First-principles data

Q: What does HSE06@PBE give for HfO4Sn (Cmmm)?
A: The calculated smallest direct gap is 3.940 eV.

Q: What does r2SCAN meta-GGA give for Pd6SiGe2 (P-6) (remark: doubtful: it includes the strain energy of another functional's geometry)?
A: The energy of formation is -0.6 eV/atom.

Q: What does DFT (PBEsol) give for Al3Zn2 (Immm)?
A: The energy of formation is 0.0 eV/atom.

Task: estimate the WC result for the (11-20) face of silver gallate (P3m1) (6.4 Å slab) (remark: doubtful: the cells may differ in a second way, such as a distortion that only some of them made, so their differences needn't come from the stated change).
Answer: surface energy 0.3 J/m2

Q: What does DFT (PBE) give for a neutral Ni vacancy in Co2NiAl3 (P-3m1) (36-atom cell) (remark: doubtful)?
A: The net spin moment of the cell is 3.774 μB.

Task: estimate the LAK result for a neutral missing Sn atom (next to 1 Ge and 3 Si) in ordered Sn0.5Ge0.25Si0.25 (P3m1) (32 atoms/cell).
Answer: calculated gap between filled and empty levels 0.000 eV

Task: estimate the r2SCAN meta-GGA result for the (100) face of Al4CuRu (I422) (11.9 Å slab).
Answer: mean distance to the nearest neighbour 2.478 Å, distance between the film's outermost nuclei 9.951 Å and shortest distance between two atoms 2.413 Å

Q: What does r2SCAN meta-GGA give for the (110) face of L10 NiPd (9.4 Å slab)?
A: The calculated band gap is 0.0 eV.

Q: What does SevenNet-0 (machine-learned potential) give for ordered Sn0.0625Ge0.0625Si0.875 (R3)?
A: The volume is 20 Å³/atom.

Q: What does optB88-vdW give for ordered Hf0.5Zr0.5N (P3m1)?
A: The density of states within about 0.4 eV of the Fermi level is 0.323 states/eV per atom.

Task: estimate the DFT (PBEsol) result for P substituting for N in Ti2CN (I41/amd) (1 in 8).
Answer: density of states within about 0.4 eV of the Fermi level 0.311 states/eV per atom

Task: estimate the DFT (PBE) result for an ultrathin sheet of SSeW (P-3m1) (2 ML).
Answer: electron affinity 3.4 eV

Task: estimate the r2SCAN meta-GGA result for InGa2AlP4 (Amm2).
Answer: calculated widest gap near the Fermi level 1.454 eV and calculated gap between filled and empty levels 1.454 eV

Task: estimate the DFT (PBEsol) result for the (010) face of Ag2CuSb (Pmn21) (10.3 Å slab).
Answer: surface energy 0.5 J/m2

Task: estimate the HSE06@PBE result for the (110) face of FH3Na4 (P4/mmm) (11.8 Å slab).
Answer: ionization energy 5.1 eV

Q: What does optB88-vdW give for Cs4Bi3Cl3 (Cm)?
A: The volume is 48 Å³/atom.

Q: What does DFT (PBEsol) give for the (100) face of ordered Ba0.5Ca0.5ZrO3 (Imm2) (8.8 Å slab)?
A: The electron affinity is 2.4 eV.

Task: estimate the r2SCAN meta-GGA result for As3BrCl2Zn6 (P31m).
Answer: energy of formation -0.5 eV/atom

Task: estimate the PBE+D3(BJ) result for an ultrathin sheet of HfSeTe (P3m1) (2 ML).
Answer: cleavage energy 0.5 J/m2

Q: What does PET-MAD-S 1.6+D3(BJ) (machine-learned potential) give for an ultrathin sheet of alpha-platinum(IV) oxide (P-3m1) (4 ML)?
A: The cleavage energy is 0.4 J/m2.

Task: estimate the DFT (PBE) result for Zr at the Nb position in scandium orthoniobate (Pmc21) (1-in-4 replacement).
Answer: net spin moment of the cell 0.999 μB and largest spin moment on one atom 0.149 μB

Q: What does r2SCAN meta-GGA give for the (100) face of CoNi2Si6 (I4/mmm) (3.8 Å slab) (remark: doubtful: it includes the strain energy of another functional's geometry)?
A: The surface energy is 1.6 J/m2.

Task: estimate the r2SCAN meta-GGA result for Ga4As3Bi (Pmm2).
Answer: density of states within about 0.4 eV of the Fermi level 0.022 states/eV per atom

Q: What does DFT (PBE) give for a neutral missing Ge atom in Cs2Ge3O9Ti (P63/m) (30 atoms/cell)?
A: The net spin moment of the cell is 3.999 μB and the largest spin moment on one atom is 0.829 μB.